compound; case; functional; remark; Bader charge of Ir (ground state) [e]; Bader charge of Ir (with the core hole, counting its charge) [e]
Ir(111) (clean surface); "surface Ir atom (bonded to 9 Ir, and to C of the adsorbate; 0.1 Å above the adsorbate-free surface's top heavy atom; one of 2 alike) beside reacted CH2 (split into CH (on Ir) and H (on Ir)), coverage = 0.98/nm2"; r2SCAN on r2SCAN+rVV10 geometries; other products may be lower; 0.06; -0.11